DFT results

Calculations on calcium copper iridium oxide (Ca₃CuIrO₆) in C2/c, #15 with r2SCAN yield an average frequency weighted by the Ca partial VDOS of 207 cm⁻¹, an average frequency weighted by the Cu partial VDOS of 207 cm⁻¹, an average frequency weighted by the Ir partial VDOS of 192 cm⁻¹ and an average frequency weighted by the O partial VDOS of 401 cm⁻¹.
With r2SCAN+rVV10, we obtain for orthorhombic lead dibromide an average frequency weighted by the Pb partial VDOS of 54 cm⁻¹ and an average frequency weighted by the Br partial VDOS of 95 cm⁻¹.
Calculations on CrSe₂ (chromium diselenide) in P6₃/mmc, #194 with r2SCAN+rVV10 yield a centroid of the phonon DOS of 188 cm⁻¹, a Debye temperature from the mean lattice vibrational frequency of 361 K, a width of the widest forbidden frequency range between phonon bands of 68 cm⁻¹, a zero-point energy correction of 35.0 meV/atom and a specific heat at constant volume at 298 K of 0.329 kJ/(kg K).
Calculations on vanadium cobalt antimonide (V₄Co₅Sb₅) in I4̄, #82 with r2SCAN yield an average frequency weighted by the V partial VDOS of 241 cm⁻¹, an average frequency weighted by the Co partial VDOS of 242 cm⁻¹ and an average frequency weighted by the Sb partial VDOS of 160 cm⁻¹.